According to r2SCAN, a neutral Al vacancy in diaspore (AlO(OH)) [Pnma] (Al-rich) has a formation energy of 12.7 eV.
At the r2SCAN level, a (11-24)-oriented CaZrTeO6 surface [No. 163] (terminated by O over O and CaZrTeO2) shows a filled surface states above valence top of 0.48 eV, an empty surface states below conduction bottom of 0.22 eV and a tensile surface stress averaged over directions of 0.8 N/m.
At the HSE06 level, a (001)-oriented Ca3Al2TiO8 surface [No. 4] (terminated by 2 O over Ti, from the bulk band edges) shows an electron affinity of 2.5 eV.
According to HSE06, a complex of a substitutional scandium impurity at the hafnium site and a vacancy on the oxygen sublattice in hafnium oxide [No. 29] has a transition level above valence band (-1/-3) of 5.56 eV and a transition level below conduction band (-1/-3) of 0.53 eV.